- orthorhombic IrAl3 (0 0 1) in Cmcm, film thickness 12.7 Å: DFT-LDA (remark: doubtful: it includes the strain energy of another functional's geometry) surface energy 2.2 J/m²
- orthorhombic Ti3Ta2NbGe4 in Amm2: r²SCAN volume 16 Å³ per atom
- CsRbTe3 in Cc: GGA-PBEsol lattice constant a 8.389 Å, lattice constant b 11.78 Å, lattice constant c 8.256 Å
- trigonal In3Al5N6P2 in P3m1, neutral interstitial In, 64-atom supercell: r²SCAN density of states within about 0.4 eV of the Fermi level 0.047 states/eV per atom
- orthorhombic Si3C in Cmcm, neutral C vacancy, 32-atom supercell: GFN1-xTB (tight binding) density of states within about 0.4 eV of the Fermi level 0.159 states/eV per atom
- TiO in P-62m, In substituting for Ti (6-fold site), 1 in 18: OFR2 density of states within about 0.4 eV of the Fermi level 0.166 states/eV per atom
- triclinic Mg2Cd2Zn3S7 in P1, neutral interstitial Mg, 28-atom supercell: HSE largest shift of a host atom 1.876 Å
- hexagonal TiAuAl (11-20) in P-6m2, film thickness 6.5 Å: GGA-PBEsol surface energy 1.8 J/m²
- trigonal Hf2TiC3 in P-3m1, neutral Hf vacancy (site 2 of 2), 48-site supercell, all Δμ = 0 relative to the elemental phases: r2SCAN+rVV10 (remark: doubtful: the cell's symmetry or starting geometry may have kept it from a lower structure) formation energy 10.3 eV
- V5P3N in P63/mcm, neutral V vacancy (8-fold site), 36-atom cell: HSE density of states within about 0.4 eV of the Fermi level 0.554 states/eV per atom
- tetragonal TiCo5Al4 (1 0 1) in P4/mmm, film thickness 5.6 Å: GGA-PBEsol density of states within about 0.2 eV of the Fermi level 0.809 states/eV per atom, spin polarisation near the Fermi level -6.70 %, largest spin moment on one atom 1.171 μB
- 4Hb-TaS2, Rh replacing Ta (site 1 of 2), 1/12 substitution: r2SCAN+SOC density of states within about 0.4 eV of the Fermi level 0.465 states/eV per atom
- monoclinic SrCaAg (1 1 0) in C2/m, film thickness 16.1 Å: HSE density of states within about 0.2 eV of the Fermi level 0.585 states/eV per atom
- tetragonal AcOCl (1 0 0) in P4/nmm, film thickness 10.5 Å: SCAN ionization potential 5.3 eV
- tetragonal MgIn2Se4 in I-4, Ge replacing In (site 1 of 2), 1/10 substitution: r²SCAN net spin moment of the cell 1 μB, largest spin moment on one atom 0.159 μB
- monoclinic RuCo5Al6 in C2/m, Ni replacing Co (site 1 of 3), 1/15 substitution: HSEsol density of states within about 0.4 eV of the Fermi level 0.128 states/eV per atom
- orthorhombic CaIrPtSi2 in Cmme: HSE density of states within about 0.4 eV of the Fermi level 0.292 states/eV per atom
- InAu2Bi in Pmmn, Cd substituting for In, 1 in 8: r²SCAN lattice constant a 4.460 Å, lattice constant b 5.560 Å, lattice constant c 7.738 Å, mean distance from the doped site to its 6 nearest neighbours 2.869 Å, change in volume per atom -0.196 %
- BaTiF6, film with its surfaces parallel to the (11-20) planes, ≈7 Å thick, F → H substitution at the outermost F sites: r²SCAN computed band gap 3.0 eV
- Ti3Pt in Pm-3n, Lu substituting for Pt, 1 in 8: vdW-DF-cx density of states within about 0.4 eV of the Fermi level 1.273 states/eV per atom
- V8Mo in I4/mmm, (100) surface, 8.9 Å film: HSE (remark: doubtful: it includes the strain energy of another functional's geometry) surface energy 2.7 J/m²
- Fe5PtPdNi3 in Amm2: BLYP density of states within about 0.2 eV of the Fermi level 0.589 states/eV per atom, spin polarisation near the Fermi level -48.00 %, largest spin moment on one atom 2.741 μB
- HfAuAg in P4/nmm, (100) surface, 8.6 Å film: HSE density of states within about 0.2 eV of the Fermi level 0.496 states/eV per atom
- Ir2Ga in P2/m, neutral Ga vacancy, 24-atom cell: r²SCAN mean outward shift of the defect site's first shell of neighbours -0.028 Å, largest shift of a host atom 0.164 Å
- H2Al2TeSeO10 in C2: r²SCAN (remark: doubtful) hole mass (harmonic mean over directions) 3.333 m_e
- cubic ZrRuFeSn in F-43m: HSE computed band gap 1.3 eV
- orthorhombic Hf2CN in Pmm2, S replacing N (site 3 of 4), 1/8 substitution: vdW-DF2 density of states within about 0.4 eV of the Fermi level 0.218 states/eV per atom
- orthorhombic Nb3WMo2 (0 0 1) in Imma, film thickness 20.3 Å: GGA-PBEsol work function 4.6 eV
- LaNbMnGe2 in I-4m2: rev-vdW-DF2 (remark: doubtful: it includes the strain energy of another functional's geometry) formation energy -0.5 eV per atom
- tetragonal NbVGe2Sb2 in P4mm, neutral Sb antisite on the vanadium site, 24-site supercell, all Δμ = 0 relative to the elemental phases: rev-vdW-DF2 (remark: doubtful: it includes the strain energy of another functional's geometry) formation energy 4.7 eV
- tetragonal SrMg2SnSi (1 0 0) in I4mm, film thickness 4.6 Å: DFT-LDA work function 2.7 eV
- AuAsO4 in I-4: TASK computed smallest direct gap 2.783 eV